Simulation summary

transition-state theory on r²SCAN+rVV10 (no better than guessing on published processes) run on bare W(110) versus amorphous SiO2 with 4.1 OH per nm², initial uptake of HfCl4 after the inhibitor trimethoxy(propyl)silane (100 Pa; a layer with a one-molecule gap in each cell wherever it stays), precursor at 10 Pa (remark: this method missed its lab check on sticking probabilities; first steps on ideal surfaces, not a film's selectivity; one patch of a glass that a learned potential made; the slab has a lower form; this approach missed its lab check on selectivity) finished: log10 of the uptake rate on W(110) over that on SiO2 (150 °C) = 0.0
hybrid DFT (HSE06) run on N_O defect in amorphous InGaZnO₄, on the oxygen site formerly bound to gallium at 1.89 Å, zinc at 2.07 and 2.15 Å and indium at 2.13 Å, Fermi energy at the conduction band edge, with respect to ½N₂ and ½O₂ (remark: a learned potential made the glass; not checked against measurements, and a related check on crystals missed; a single hole may be bound too weakly; one site in one model) finished: formation energy (charge 0) = 4.66 eV
ωB97M-V/C-PCM//B3LYP-D4 run on the aqueous cleavage of the B-O bond of [BF3-OH]⁻ by HF with H3O⁺, 3 further explicit waters, etchant at 1 mol/L, its parts already together, direct path with no adduct (remark: this method missed its lab check) finished: Gibbs energy barrier at 25 °C (largest rise from the reactants or any minimum reached first) = 63.5 kJ/mol, log10 of the Eyring rate per bond in s⁻¹ (25 °C, 1 mol/L of preassociated etchant) = 1.7
DFT-PBEsol run on V-substituted orthorhombic Pca2_1 Hf₀.₅Zr₀.₅O₂ (V on 12.5% of cation sites) compensated by vacancies on 3.12% of cation sites, zero pressure, one Zr₁₄Hf₁₃V₄O₆₄ SQS (remark: linear only in small fields) finished: mean static permittivity (at fixed strain) = 34.4, static permittivity along the long axis a (at fixed strain) = 27.5, static permittivity along b (at fixed strain) = 31.2, static permittivity along the polar axis c (at fixed strain) = 44.5